Calculated properties

SnPb4Se2Te3 (space group I4mm)
functional: HSE06
lattice parameter a: 4.494 Å
c: 32.03 Å
calculated density: 7.642 g/cm3
mean nearest-neighbour distance: 3.031 Å
shortest interatomic distance d_min: 2.937 Å

La2PoH4 (space group R-3m), neutral La_{i} defect, 49-atom cell, from the pure elements
functional: HSE06
remark: doubtful: it includes the strain energy of another functional's geometry
defect formation energy: 4.3 eV

D023 MgAg3 (space group I4/mmm), (100) surface, 6.1 Å film
functional: HSE06
WF: 4.1 eV

Ti5Nb3CN7 (space group Cm), Zr substituting for Ti (site 3 of 4), 1 in 10
functional: r²SCAN+SOC
D(E) averaged from about 0.4 eV below to about 0.4 eV above E_F: 0.382 states/eV per atom

Zn5Cd3S4Se4 (space group P3m1), neutral v_{Cd} defect (site 2 of 3), 48-atom cell
functional: N12
remark: doubtful: the moment doesn't fit the electron count, so bands are partly filled on this k-mesh
calculated largest energy gap near the Fermi level: 0.830 eV
calculated E_LUMO − E_HOMO: 0.000 eV

NbAu4 (space group I4/m)
functional: PBEsol
remark: doubtful: the average over energy may be far from the value at the Fermi level itself, and can even change the other way
D(E) averaged from about 0.4 eV below to about 0.4 eV above E_F: 0.764 states/eV per atom

HgSn3Pb2Te6 (space group P-1), neutral v_{Te} defect (next to 2 Hg, 1 Pb and 3 Sn), 36-atom cell
functional: HSE06
D(E) averaged from about 0.4 eV below to about 0.4 eV above E_F: 0.232 states/eV per atom

W3Nb4 (space group R-3m), Ta_{Nb} defect (next to 5 Nb and 3 W), 1 in 16
functional: HSE12s
D(E) averaged from about 0.4 eV below to about 0.4 eV above E_F: 0.754 states/eV per atom